First-principles data

We ran DFT-LDA on ordered W₀.₄Mo₀.₆ [C2/m] and found that its calculated band gap is 0.00 eV.
When MgCuAl₄O₈ [F4̄3m] (uniaxial [001] strain of -2%) is calculated with DFT (PBEsol), the D_calc is 4.066 g/cc, the average nearest-neighbor distance is 1.910 angstrom, the min. Al–1NN distance is 1.898 angstrom, the longest Al–X distance (X = first-shell neighbor) is 1.929 angstrom and the average lateral strain is 0.829 %.
When ScInGa₂O₆ [R3] is calculated with MACE-MPA-0 (machine-learned potential) (remark: without LO-TO splitting), the maximum zone-center phonon frequency (no LO-TO splitting) is 613 cm⁻¹.
When AlB₃N₄ [Imm2] is calculated with PBE+D3(BJ), the enthalpy of formation is -0.82 eV/atom.
When VAl3O6 [R3] (-3% biaxial strain in the (0001) plane) is calculated with DFT (PBEsol), the magnetization M is 0.20 μ_B/atom.
We ran PW91 on cubic perovskite PbHfO₃ (remark: doubtful: it includes the strain energy of another functional's geometry) and found that its enthalpy of formation is -2.51 eV/atom.
We ran DFT (PBE) on GdFe₂Ge₂ [I4/mmm] and found that its volume per atom is 16.3 Å³ per atom.
Experimentally, AlF3 (R-3c) has a band gap of 11.0 eV (approximate value). When alpha-AlF₃ is calculated with PBE0, the calculated lowest direct bandgap is 10.71 eV.
When PdNiGeSi [Pm] is calculated with r2SCAN meta-GGA (remark: doubtful: it includes the strain energy of another functional's geometry), the enthalpy of formation is -0.40 eV/atom.
We ran DFT-LDA on InAl₅N₅As [P3m1] (remark: doubtful: it includes the strain energy of another functional's geometry) and found that its enthalpy of formation is -1.08 eV/atom.
When Ca₃GaN₃ [P4/mmm] is calculated with MACE-MPA-0 (machine-learned potential), the Hill shear modulus is 38.85 GPa, the E_Hill is 98.91 GPa, the C11 is 144.9 GPa, the C12 is 39.43 GPa, the C13 is 43.29 GPa and the C33 is 114.7 GPa.
When Y₃Sc₂GaN₆ [P3m1] (+1.6% (112̄0) biaxial strain) is calculated with MACE-MPA-0 (machine-learned potential), the volume per atom is 13.1 Å³ per atom.